At the GGA-PBEsol level, a neutral mercury-on-cesium antisite defect (Hg_Cs) in Cs₂SnHgBr₆ (R-3) (30-atom host supercell) shows a mean outward NN displacement Δr around the defect of 0.034 Å and a maximum host-atom displacement of 0.248 Å.
At the GGA-PBEsol level, a neutral Ru vacancy in Ta2RuCo3 (P63/mmc) (36-atom cell) shows a mean outward NN displacement Δr around the defect of -0.123 Å and a maximum host-atom displacement of 0.127 Å.
At the r²SCAN level, a neutral vacancy on the copper sublattice (V_Cu) (site 3 of 3) in PtCu₃ (C2/m) (32-atom host supercell) shows a mean outward NN displacement Δr around the defect of -0.025 Å and a maximum host-atom displacement of 0.030 Å.
At the r²SCAN level, a neutral P-on-N antisite in In4NP3 (Pmm2) (32-atom cell) shows a mean outward NN displacement Δr around the defect of 0.294 Å and a maximum host-atom displacement of 0.321 Å.
According to r²SCAN, a neutral vacancy on the copper sublattice (V_Cu) (site 3 of 5) in NiCu₁₅ (P-6m2) (48-atom host supercell) has a mean outward NN displacement Δr around the defect of -0.026 Å and a maximum host-atom displacement of 0.035 Å.
According to r²SCAN, a neutral vacancy on the palladium sublattice (V_Pd) in YRh₂PdGa₄ (R-3m) (32-atom host supercell) has a mean outward NN displacement Δr around the defect of -0.153 Å and a maximum host-atom displacement of 0.190 Å.
At the r²SCAN level, a neutral vacancy on the silicon sublattice (V_Si) in Fe₆BSi₂ (P31m) (27-atom host supercell) shows a mean outward NN displacement Δr around the defect of -0.002 Å and a maximum host-atom displacement of 0.148 Å.
According to r²SCAN, a neutral In vacancy (site 3 of 3) in Ca2RhIn8 (P4/mmm) (33-atom cell) has a mean outward NN displacement Δr around the defect of -0.127 Å and a maximum host-atom displacement of 1.437 Å.
At the r²SCAN level, a neutral vacancy on the oxygen sublattice (V_O) in BaFeO₆I (P312) (27-atom host supercell) (remark: not the ground state) shows a mean outward NN displacement Δr around the defect of 0.109 Å and a maximum host-atom displacement of 0.347 Å.
At the GGA-PBEsol level, a neutral vacancy on the cobalt sublattice (V_Co) (site 2 of 3) in Co₅CuAl₆ (Cmmm) (36-atom host supercell) shows a mean outward NN displacement Δr around the defect of -0.086 Å and a maximum host-atom displacement of 0.111 Å.
At the r²SCAN level, a neutral vacancy on the nickel sublattice (V_Ni) (site 1 of 3) in Y₂Ni₄CuAs₃ (P-4m2) (30-atom host supercell) shows a mean outward NN displacement Δr around the defect of -0.024 Å and a maximum host-atom displacement of 0.058 Å.
According to r²SCAN, a neutral Ru vacancy in RuPt2CuAl2 (P-4m2) (24-atom cell) has a mean outward NN displacement Δr around the defect of 0.052 Å and a maximum host-atom displacement of 0.073 Å.